DFT results

- Pt3TiSe6Te2 (space group P3m1), at the lattice parameters of HfPt3Se6Te2: HSE12 calculated VBM–CBM gap 0.0 eV
- RhSrBr6 (space group R-3m): SevenNet-0 (machine-learned potential) elastic tensor component C44 8.30 GPa, νH 0.356, polycrystalline longitudinal elastic wave velocity vl 2.135 km/s, transverse elastic wave velocity in the polycrystal 1.009 km/s, Debye temperature derived from elastic moduli 103.3 K
- titanium carbide (space group P63/mmc), pressure: 4 GPa: r2SCAN a-axis length 3.025 Å, lattice constant c 5.343 Å, ρ 4.696 g cm⁻³, mean nearest-neighbour distance 2.199 Å, min. C–1NN distance 2.199 Å, distance from carbon to the furthest atom in its first coordination sphere 2.199 Å [expt.: TiC (cubic, Fm-3m) at ambient pressure: density 4.94 g/cm³ (single crystal, 298 K); TiC (hexagonal martensite, P63/mmc) at ambient pressure: a = 3.06 Å (deformation-induced martensite)]
- MnZrGe (space group P-62m), ++− spin pattern: PBEsol calculated VBM–CBM gap 0.0 eV